First-principles data

With DFT-LDA, we obtain for the MgGaNO (100) surface (space group Pca2₁) (14.0 Å film) an ionization energy of 5.3 eV.